DFT results

[HSE06 on r2SCAN geometries] non-crystalline Ga-Zn oxide of metal composition Ga:Zn = 5:1, O atom (bonded to 3 Ga; 3.40 Å from the defect) at an O vacancy (charge 0; the missing O was bonded to 3 Ga; nearest metals Ga at 1.6 Å, Ga at 1.7 Å, Ga at 2.3 Å, Ga at 3.2 Å and Ga at 3.3 Å) (remark: such values missed their lab check; a learned potential made the glass; includes a lasting rearrangement of the glass): quadrupole coupling C_Q of ¹⁷O = 5.80 MHz
[transition-state theory on HSE06-D3(BJ)//r2SCAN+rVV10] hydroxylated wurtzite ZnO(0001) (5.6 bridging OH nm⁻²), reaction O-H* + Ti(OiPr)4 → O-Ti(OiPr)3* + iPrOH (first ligand exchange), surface supercell of 1.08 nm² (remark: r2SCAN+rVV10 missed its lab check on barriers; crowded by its periodic images; the polar slab has an unscreened field): log10 of the rate constant of crossing the barrier in s⁻¹ (from the adsorbed state, 100 °C) = 2.7, log10 of the rate constant of crossing the barrier in s⁻¹ (from the adsorbed state, 200 °C) = 4.8, log10 of the rate constant of crossing the barrier in s⁻¹ (from the adsorbed state, 300 °C) = 6.2, log10 of the rate constant of crossing the barrier in s⁻¹ (from the adsorbed state, 400 °C) = 7.2
[ωB97M-V/SMD//B3LYP-D4] the aqueous cleavage of the Si-N bond of Si(NH2)(OH)2-NHSiH3 (a cluster model of silicon nitride) by water (helped by NH3), 3 further explicit waters, etchant at 1 mol/L, associative path (remark: this method missed its lab check): electronic energy of the reactant complex relative to the separated reactants = -47.0 kJ/mol, electronic energy of the first transition state relative to the separated reactants (Si-O forms and H transfer) = -12.6 kJ/mol, electronic energy of the first intermediate relative to the separated reactants (adduct) = -49.6 kJ/mol, electronic energy of the second transition state relative to the separated reactants (H transfer) = -48.4 kJ/mol, electronic energy of the second intermediate relative to the separated reactants (adduct) = -74.2 kJ/mol, electronic energy of the third transition state relative to the separated reactants (H transfer) = -24.8 kJ/mol
[harmonic transition-state theory on optB88-vdW//rev-vdW-DF2] CH3CH2I* dissociation to CH2CH2I* + H* on I/Ir(111) with 4.8 I atoms/nm², A = 1.03 nm² (remark: the same calculation in rev-vdW-DF2 missed its lab check on clean surfaces' barriers; the layer rearranges into a higher form than its reference, and a lower one may exist): log10 of the forward rate constant in s⁻¹ (200 °C) = 2.4, log10 of the forward rate constant in s⁻¹ (300 °C) = 4.1, log10 of the forward rate constant in s⁻¹ (400 °C) = 5.3, log10 of the backward rate constant in s⁻¹ (300 °C, per site at unit coverages) = 5.0, log10 of the reaction probability per collision from the gas (300 °C, if the layer doesn't block it) = -7.0
[harmonic transition-state theory on optB88-vdW//rev-vdW-DF2] reaction AlCpCl* → AlCl* + (Cp)* on Al/Rh-terminated RhAl(110) (remark: the same calculation in rev-vdW-DF2 missed its lab check on barriers; an adsorbate's ring lies on the surface, and has nearly left its metal): log10 of the forward rate constant in s⁻¹ (200 °C) = 11.0, log10 of the forward rate constant in s⁻¹ (300 °C) = 11.4, log10 of the forward rate constant in s⁻¹ (400 °C) = 11.7
[B2GP-PLYP-D3(BJ)//ωB97X-D3(BJ)] gaseous Ni(Me-amd)2, name: bis(N,N'-dimethylacetamidinato)nickel (remark: not checked against measurements; spin-contaminated; an electronic state is unsure; this method's vertical and adiabatic electronic energies are in an impossible order, so at least one is poor): adiabatic ionization energy = 6.80 eV
[PBEsol on r2SCAN+rVV10 geometries] short-circuited Pt(111)/Hf0.5Zr0.5O2(111)/Pt(111) capacitor with the film in the ferroelectric Pca2_1 phase, 6 cation planes thick, ordered alloy, fcc Pt strained to fit the film, abrupt single-domain model, polarization counted from cubic fluorite, with 1 O removed for each outermost cation at its top interface, polarized away from the top interface (remark: not checked against measurements; an electrode reconstructed in the reference capacitor): shift of the top interface's electron barrier from the stoichiometric interface's = -0.68 eV
[r2SCAN] Si₂Ge-back-bonded Ge dangling bond near the interface of SiO2 with strain-free Si0.5Ge0.5(001), 0.5 Å into the Si0.5Ge0.5 from interface 2, total charge 0, reaction: Ge-H + H2O → Ge-OH + H2 (remark: one path at one site in one model; the products have a lower arrangement; only H's modes are counted; not checked against measurements): zero-point correction to the forward barrier (with hydrogen) = -0.142 eV, zero-point correction to the forward barrier (with deuterium) = -0.101 eV, zero-point correction to the reverse barrier (with hydrogen) = -0.057 eV, zero-point correction to the reverse barrier (with deuterium) = -0.040 eV, zero-point correction to the reaction energy (with hydrogen) = -0.085 eV, zero-point correction to the reaction energy (with deuterium) = -0.060 eV